Simulation summary

r2SCAN+rVV10 run on trigonal Ca₂BaTe₃ (P3̄m1, No. 164), (101̄1) facet, top layer half a plane of Ba, then Te finished: tensile surface stress averaged over directions = 0.5 N/m